First-principles data

compound & space group & system & method & remark & result \\
\hline
rhombohedral RbRhSe2 & R3m, rhombohedral & with the lattice vectors of RbRhS2 & DFT (PBEsol) & - & calculated E_gap 0.8 eV \\
NbTiGeSi3 & C2 & - & HISS & - & density of states within about 0.2 eV of the Fermi energy 0.179 states/eV per atom \\
orthorhombic ordered In0.5Ga0.5Bi & Pmm2, orthorhombic & - & PET-MAD-S 1.6 (machine-learned potential) & - & cell volume per atom 28 Å³ per atom \\
CaP3 & C2/m & on the lattice of BaP3 & PET-OMat-S (machine-learned potential) & without LO-TO splitting & highest Γ-point phonon frequency 398 cm⁻¹ \\